| compound | space group | theory | average electron effective mass [mₑ] |
|---|---|---|---|
| Br₆GeRb₄ | R-3c | r²SCAN+rVV10 | 4.20 |
| Bi₁₄CrO₂₄ | P1 | r2SCAN | 41.00 |
| Ba₂CrO₅ | C2/m | r2SCAN | 11.00 |
| AgHf2(PO4)3 | R-3c | r2SCAN | 0.79 |
| AuCuI₂ | Pm | r²SCAN+rVV10 | 0.26 |
| ScUS4 | C2/m | r²SCAN+rVV10 | 7.10 |
| GaAlVF6 | P312 | r²SCAN+U | 1.10 |
| Ca₂Cl₉Rb₃Sn | P-3m1 | r²SCAN+rVV10 | 0.93 |